DFT results

| Crystal | Symmetry | System | Theory | Remark | Result |
|---|---|---|---|---|---|
| Cu2ZnGeTe4 | I-4 | Na substituting for Cu (site 2 of 2), 1 in 8 | HSE06 | doubtful | computed widest gap near the Fermi level 0.835 eV |
| thallium cadmium chloride (TlCdCl$_{3}$) | Imma | Se$_{Cl}$ (site 2 of 2), 1 of 18 replaced | r2SCAN0 | - | computed widest gap near the Fermi level 2.400 eV; computed gap between filled and empty levels 2.400 eV; net spin moment of the cell 1 μB; largest spin moment on one atom 0.644 μB |
| BSe | R3m | sheet, 2 layers | r2SCAN+D3(BJ) | doubtful: the cell may not be fully relaxed | ionization potential 5.53 eV |
| CaLaPt$_{4}$Sn$_{2}$ | P$\bar{6}$m2 | In$_{Sn}$, 1 of 8 replaced | r2SCAN | - | density of states within about 0.4 eV of the Fermi level 0.470 states/eV per atom |